CsSrBr3 (Cm) by DFT-HSE06 -> calculated energy gap 5.48 eV